Computed values

Calculations on an O atom (bonded to 4 In; 3.07 Å from the defect) at an O vacancy (charge +2; the missing O was bonded to 4 In; nearest metals In at 2.2 Å, In at 2.2 Å, In at 2.4 Å, In at 2.4 Å and In at 3.0 Å) in amorphous indium zinc oxide with an atomic In:Zn ratio of 5:1 with HSE06 on r2SCAN geometries (remark: such values missed their lab check; a learned potential made the glass) yield a nuclear quadrupole coupling constant C_Q of ¹⁷O of 4.03 MHz.

Calculations on Rh(CH2CHCH2)(CO)2* + H* -> Rh(CO)2* + CH3CHCH2* on Al/Rh-terminated RhAl(110), H precoverage 7.9 per nm² (slab area 1.01 × 10⁻¹⁴ cm² per cell) with optB88-vdW//rev-vdW-DF2 (remark: the same calculation in rev-vdW-DF2 missed its lab check on clean surfaces' barriers; the barrier may be too low, as DFT didn't follow the whole path; DFT didn't follow the whole path) yield an E_act vs. separately adsorbed reactants of 0.79 eV.

With r2SCAN+rVV10, we obtain for the band of the skeletal bend at N bonded to two C, Hf and Si (mixed with the skeletal bend at Si bonded to two C, N and O; one mode per cell) at the reacting site after the step SiMe2(NMe2)2 → SiMe2(NMe2)* + NMe2* on bare m-HfO2(-111) (computational cell 1.3 nm² in area) (remark: the product may have lower forms) a weight of the assigned motion in the band of 38 %.

Calculations on substitutional Cr on the W site of freestanding single-layer Janus WSSe (2H phase) with r2SCAN+rVV10 (remark: such values missed their lab check) yield a (−/2−) charge transition level above the VBM of 2.58 eV, a (−/2−) charge transition level below the CBM of -0.73 eV and a (-1/-2) charge transition level relative to the vacuum level of -3.09 eV.

With r2SCAN on HSE06 geometries, we obtain for Ge_Si-Cu_i in Si (charge 0, spin 1/2, about C2v symmetry, nucleus: Si with 4 Si at 2.36 Å, 4.71 Å from the atom with the most spin, mean of 2 alike) (remark: probably depends on the cell's size; the isotropic part lacks core polarization) an isotropic hyperfine interaction with the ²⁹Si nucleus of -25.9 MHz and an anisotropic ²⁹Si hyperfine constant b (A∥ = a + 2b) of -0.43 MHz.

With LAK on r2SCAN geometries, we obtain for an O atom (bonded to 2 In and 2 Zn; 2.29 Å from the defect) at an O vacancy with one H 3.6 Å away (charge -1; as H on metal; the missing O was bonded to 2 In and 2 Zn; the metals nearest to the vacant site are In at 1.8 Å, In at 2.1 Å, Zn at 2.3 Å, Zn at 2.4 Å and In at 3.5 Å) in amorphous InGaZnO_x (In/Ga/Zn molar ratio 1/1/4) (remark: such values missed their lab check; a learned potential made the glass; it may ionize in a larger cell; metals trap two of the electrons, and in HSE06 such forms are almost never as stable as charge +1) a nuclear quadrupole coupling constant C_Q of ¹⁷O of 1.66 MHz.

Calculations on a free-standing (001) slab of polar orthorhombic (Pca21) ZrO2 with 6 cation layers (polar axis c, 1×2 cell, with 2 × (OH⁻ added on the positive face and H⁺ added on the negative face), doped with 1 N for O and 1 F for O per 53 Å² cell, dopants in the middle layers) with r2SCAN+rVV10 (remark: not checked against measurements) yield a mean Δ bond vector, doped vs undoped, cation layer 1 from the positive end of the polarization of 0.04 angstrom, a mean Δ bond vector, doped vs undoped, cation layer 2 from the positive end of the polarization of 0.07 angstrom, a mean Δ bond vector, doped vs undoped, cation layer 3 from the positive end of the polarization of 0.12 angstrom, a mean Δ bond vector, doped vs undoped, cation layer 4 from the positive end of the polarization of 0.05 angstrom, a mean Δ bond vector, doped vs undoped, cation layer 5 from the positive end of the polarization of 0.02 angstrom and a mean Δ bond vector, doped vs undoped, cation layer 6 from the positive end of the polarization of 0.01 angstrom.

Calculations on polar orthorhombic (Pca21) HfO2 with Ba on 6.25% of the cation sites and Mo on 6.25% of the cation sites (stress-free, one quasi-random Hf28Ba2Mo2O64 cell, uniform polarization reversal with the polar and spacer layers swapping roles) with r2SCAN+rVV10 (remark: this method missed its lab check; real films switch at far lower fields) yield an Ec,int from the path's maximum slope, forward direction of 4.7 MV/cm and an intrinsic coercive field for backward switching, from the steepest slope of the energy path of 8.9 MV/cm.

With RPBE on rescaled PBEsol geometries, we obtain for a free-standing 1.13 nm thick (111) film of Pt [Fm-3m] (5 atomic layers, with 7.5 O atoms/nm² adsorbed in an ordered layer on the top face) a DOS at EF per conductor atom of 1.88 states/(eV atom).

With r2SCAN with semicore states, we obtain for the 36 In atoms in amorphous indium gallium oxide with an atomic In:Ga ratio of 1:1 (pristine structure from quench run 8) (remark: such values missed their lab check, which had only other elements; a learned potential made the glass) an average magnitude of the ¹¹⁵In quadrupole coupling constant C_Q over all In atoms of 249 MHz, an average absolute nuclear quadrupole coupling constant (C_Q) of ¹¹⁵In for the 17 sites with 5-fold oxygen coordination of 264 MHz and an average absolute nuclear quadrupole coupling constant (C_Q) of ¹¹⁵In for the 18 sites with 6-fold oxygen coordination of 240 MHz.

Calculations on Ga_Ge-F_i in Ge (at the measured lattice, charge 0, C1 but nearly Cs symmetry, local vibrational mode: the highest of 2, mainly a stretch of Ge-F) with RPBE yield an ω_harm (64-site cell, 1 k-point) of 485 cm^-1.

Calculations on WCl5(NiPr2)⁻(g) → WCl4(NiPr2)(g) + Cl⁻(g) with ωB97M-V//ωB97X-D3(BJ) (remark: not checked against measurements; far from the other functionals) yield a ΔE of dissociation at 0 K of 1.98 eV.

With transition-state theory on PBEsol with r2SCAN+rVV10's prefactor, we obtain for a single F adatom on bare rutile TiO2(110) (remark: the same calculation in r2SCAN+rVV10 missed its lab check on barriers; depends on the slab's thickness) a single-path hopping rate in the second most favorable direction at 25 °C of 2.8e-36 s⁻¹, a single-path hopping rate in the second most favorable direction at 100 °C of 1.4e-26 s⁻¹, a single-path hopping rate in the second most favorable direction at 250 °C of 1.7e-15 s⁻¹ and a single-path hopping rate in the second most favorable direction at 400 °C of 2.3e-09 s⁻¹.

Calculations on Mg on Hf's site next to Ti on Hf's site in HfZrO4 [Pc] (polar orthorhombic phase, Hf and Zr in alternate (001) planes, charge -1, spin 1/2, about C1 symmetry, nucleus: O with 1 Mg at 2.10 Å, 1 Hf at 2.28 Å and 1 Zr at 2.29 Å, with the most spin) with r2SCAN on HSE06 geometries (remark: this charge is never the stable one) yield a ¹⁷O NQCC of -13.5 MHz and an atomic spin population (Voronoi partitioning) of 0.799 electrons.

Calculations on BH2 adsorbed on the (111) surface of Rh precovered with 2.5 Me-amd per nm² (1.57 nm² cell, Me-amd: N,N'-dimethylacetamidinate) with rev-vdW-DF2 yield a d(B_ads–Rh_surf), shortest of 2.10 angstrom, a d(H_ads–Rh_surf), shortest of 1.65 angstrom and a longest B–H bond in the adsorbed species of 1.45 angstrom.

Calculations on the reaction O-Zr(C5H5)(NMe2)2* + H2 → O-ZrH(C5H5)(NMe2)* + HNMe2 (co-reactant's ligand exchange; following O-H* + ZrCp(NMe2)3 → O-Zr(C5H5)(NMe2)2* + HNMe2; the grafted Zr is bonded to one O of the surface) on α-cristobalite SiO2(101) with 4.9 single silanols per nm² (1.63 nm² cell) with r2SCAN+rVV10 (remark: this method missed its lab check on barriers; includes a rearrangement after desorption) yield an overall Ea (max. rise from any state to a later state, incl. desorption) of 0.99 eV.

Calculations on an O atom (of a hydroxyl; neighbours In at 2.28 Å (which has 6 O), In at 2.36 Å (6 O), In at 2.53 Å (4 O); H at 0.995 Å; 0.99 Å from the defect) at interstitial H (charge -1; as a hydroxyl; nearest metals In at 2.4 Å, In at 2.7 Å, In at 2.7 Å, In at 2.8 Å and Zn at 2.8 Å) in amorphous indium zinc oxide with an atomic In:Zn ratio of 2:1 with LAK ΔSCF on r2SCAN geometries (remark: a learned potential made the glass; the structure isn't a minimum in HSE06; it may ionize in a larger cell; metals trap two of the electrons, and in HSE06 such forms are almost never as stable as charge +1; without the cell's charged background, about 0.2 eV higher per unit of positive charge) yield a ΔBE(O 1s) relative to the O mean in the defect-free film of 0.68 eV.

With ωB97M-V/C-PCM//B3LYP-D4 with no outer waters, we obtain for the aqueous ligand exchange reaction [SiO2(OH)2]²⁻ + C7H6O3 → [SiO(C7H4O3)(OH)2]²⁻ + H2O (ligand, in any protonation state: salicylate) (remark: not checked against measurements, and ωB97M-V/SMD's mean absolute error on binding constants is 9.3 log units) a common logarithm of the reaction equilibrium constant at 25 °C of 16.5.

Calculations on W_Sn-doped Zn2SnO4 (P4122) at 6.25% Sn-site occupancy, 7.7×10²⁰ cm⁻³ (periodic dopants in the neutral charge state, lattice vectors of the r2SCAN-relaxed undoped host, spin-orbit effects omitted) with r²SCAN (remark: not checked against measurements; dopant states pin the Fermi level, so the carrier count is an estimate) yield an εF − εc for rigid undoped-host bands at matched electron concentration of 0.914 eV and a DOS(EF) of the pristine host under equivalent rigid-band electron doping of 1.4e+21 per eV per cm³.

Calculations on a shorted capacitor of polar (Pca21) Hf0.5Zr0.5O2 (001) between W(110) electrodes (8 cation planes thick, ordered alloy, bcc W strained to fit the film, abrupt single-domain model, polarization counted from cubic fluorite, with Mg in place of all the outermost cations and 1 O removed for each outermost cation at its top interface) with PBEsol with a finer k-mesh on r2SCAN+rVV10 geometries (remark: not checked against measurements) yield an energy difference between the two polarisation directions (upward minus downward) of -0.26 J/m².

With PBEsol on r2SCAN geometries, we obtain for dissolved Au in Nb4N3 [I4/mmm] (rich limits set by the pure elements or spontaneous vacancies, ignoring other compounds) (remark: not checked against measurements) an equilibrium activation energy for diffusion by the interstitial mechanism, relative to its most stable site (Nb-rich limit) of 4.83 eV and an equilibrium activation energy for diffusion by the interstitial mechanism, relative to its most stable site (N-rich limit) of 6.86 eV.

With r2SCAN+rVV10 on rev-vdW-DF2 geometries, we obtain for an ordered monolayer of the phosphonic acid C10H6F17O3P (R-PO(OH)2 → RPO3H* + H*, R = 1H,1H,2H,2H-perfluorodecyl, H* on a surface anion) on adsorbate-free rutile-type SnO2(110) (1.86 molecules/nm², 2 per cell) (remark: this kind of calculation missed its lab check; sensitive to the slab's thickness; such changes were mostly too negative; protons moved, so the layer isn't quite the equation's product) a change in work function after coating, taken as the vacuum-level step with band bending neglected of -0.05 eV.

Calculations on an O atom (neighbours In at 2.10 Å (which has 5 O), In at 2.20 Å (5 O), In at 2.24 Å (5 O), In at 2.36 Å (6 O)) in amorphous indium gallium oxide with an atomic In:Ga ratio of 3:1 (undefected host, quenched structure no. 7, broadening width 1 eV, energies corrected to reproduce the experimental peak in ZnO) with r2SCAN with a full core hole (remark: such values missed their lab check; a learned potential made the glass) yield an O K-edge absorption threshold (taken at a cross-section of 0.25 Mb) of 531.51 eV, an O K-edge XAS centroid (528–548 eV) of 538.01 eV, an E_peak (O K-edge XAS, peak 1 of 2) of 533.4 eV and an energy of the 2nd of 2 maxima in the oxygen K-edge X-ray absorption spectrum of 539.4 eV.

With ωB97M-V//ωB97X-D3(BJ), we obtain for the product complex for the gas-phase silylation reaction ZrF4 + Si2Cl6 → Zr(SiCl3)F3 + SiCl3F (in the singlet electronic state) (remark: not checked against measurements) a relative enthalpy ΔH at 298 K (isolated reactants taken as zero) of 29.6 kJ/mol.